DFT results

1. rhombohedral indium monoselenide, Be-on-Se substitution (BeSe) (site 1 of 2), 1 out of 14: rVV10 (remark: doubtful: the moment doesn't fit the electron count, so bands are partly filled on this k-mesh) calculated HOMO-LUMO gap 0.000 eV
2. U3Pd3Sb4 [I-43d]: r2SCAN calculated HOMO-LUMO gap 0.089 eV
3. W2Fe3Al2 [R3m], Zn substituting for Fe (site 1 of 3), 1 in 12: PBEsol calculated HOMO-LUMO gap 0.000 eV
4. Mg2AgO6I [R3], neutral Mg interstitial, 40-atom cell: r2SCANh calculated HOMO-LUMO gap 1.615 eV
5. Ni₂K₃F₇ [I4/mmm], Se-on-F substitution (SeF) (site 3 of 3), 1 out of 14: PBEsol (remark: not the ground state) calculated HOMO-LUMO gap 0.000 eV
6. wakefieldite (yttrium orthovanadate), Pb-on-vanadium substitution (Pb_V), 1 out of 6: DD-r2SCANH calculated HOMO-LUMO gap 0.000 eV
7. Ge6S3SeTe2 [P1]: AM05 calculated HOMO-LUMO gap 0.114 eV
8. tungsten trioxide [P4̄2₁m], Ge-on-W substitution (GeW), 1 out of 8: r2SCAN+rVV10 calculated HOMO-LUMO gap 0.000 eV
9. In8P3As4Sb [R3m], neutral In vacancy (site 8 of 8), 48-atom cell: HSE06 (remark: doubtful: the moment doesn't fit the electron count, so bands are partly filled on this k-mesh) calculated HOMO-LUMO gap 0.000 eV, net spin magnetisation per cell 2 μB, maximum local spin moment 0.546 μB
10. SnGeSi4N8 [I-4], neutral Si-on-N antisite (next to 2 Si), 28-atom cell: B3LYP calculated HOMO-LUMO gap 1.479 eV, net spin magnetisation per cell 0.999 μB, maximum local spin moment 0.280 μB
11. MoWSe₃Te [Pmm2], neutral W-site vacancy (VW) (next to 4 Se and 2 Te), 24-atom supercell: TASK calculated HOMO-LUMO gap 0.000 eV
12. barium diselenite [C2/c], neutral interstitial Cu atom (Cuᵢ), 32-atom supercell: rVV10 calculated HOMO-LUMO gap 0.745 eV
13. PbO2 [Pnnm]: r2SCAN calculated HOMO-LUMO gap 0.093 eV
14. FeK₂O₆I [Fm3̄m], neutral Fe-site vacancy (VFe), 40-atom supercell: r2SCAN+rVV10 (remark: not the ground state) calculated HOMO-LUMO gap 0.000 eV
15. Na2CdPbO4 [P2/m]: MS-B86bl calculated HOMO-LUMO gap 0.903 eV
16. SnZnPSb [I2₁2₁2₁]: r2SCAN calculated HOMO-LUMO gap 0.152 eV
17. MoW₃S₇Se [Pm], neutral W on the S site (WS) (site 5 of 7), 24-atom supercell: mBEEF calculated HOMO-LUMO gap 0.000 eV
18. diindium pentatelluride(I), Sn-on-Te substitution (SnTe) (site 1 of 5), Sn doping level: 5%: rVV10 calculated HOMO-LUMO gap 0.192 eV
19. monoclinic gallium(III) sulfide, Ge-on-S substitution (GeS) (site 1 of 3), 1 out of 24: HSE06 calculated HOMO-LUMO gap 1.481 eV
20. kesterite Cu2ZnSnSe4 [I-4], As substituting for Sn, 1 in 5: r2SCAN (remark: doubtful: the moment doesn't fit the electron count, so bands are partly filled on this k-mesh) calculated HOMO-LUMO gap 0.000 eV
21. SnGe2As4 [P-42m], Pb substituting for Sn, 1 in 4: r2SCAN+rVV10 calculated HOMO-LUMO gap 0.000 eV
22. SnZn₃CdO₆ [R3m], neutral O-site vacancy (VO) (next to 4 Zn), 33-atom supercell: vdW-DF-cx calculated HOMO-LUMO gap 0.000 eV
23. SnGe₈Si₃ [Pm], neutral Ge-site vacancy (VGe) (site 5 of 8), 24-atom supercell: HSE06 (remark: doubtful: a label or description may not fit the structure that was computed) calculated HOMO-LUMO gap 0.000 eV
24. BiSb3Te3 [C2/m]: LDA calculated HOMO-LUMO gap 0.000 eV